Calculations on the magnesium cadmium zinc sulfide Mg2CdZnS4 (space group P3m1, #156) (ordered, space group P3m1, 30% unlike pairs) with PET-OMAD-S (machine-learned potential) yield a ΔH_f of -1.06 eV atom⁻¹.
With r²SCAN, we obtain for intermetallic Mn3CoAl4 (space group P4/mmm, #123) a net spin moment of 0.98 Bohr magnetons per atom.
With vdW-DF-cx, we obtain for intermetallic Ni4Rh (space group I4/m, #87) (remark: doubtful: it includes the strain energy of another functional's geometry) a ΔH_f of 0.02 eV atom⁻¹.
Calculations on HgMoO4 (space group P2/c) with B3PW91 yield an absorption edge at α = 10 μm⁻¹ of 4.024 eV, a reflectance at 589 nm of 17.75 %, a refractive index at 589 nm of 2.456, an Im(ñ) at 589 nm of 0.000, a refractive index at 193 nm of 2.047 and an Im(ñ) at 193 nm of 1.635.